{"formula": "V3BaO8", "sg": "C2/m, monoclinic", "case": "-1% biaxial strain in the (001) plane", "xc": "PET-OMat-S (machine-learned potential)", "atomic volume [Å³/atom]": 15.8}
{"formula": "ordered In0.5Ga0.5BAs2", "sg": "Cm, monoclinic", "xc": "DFT-LDA", "heat of formation [eV per atom]": 0.04}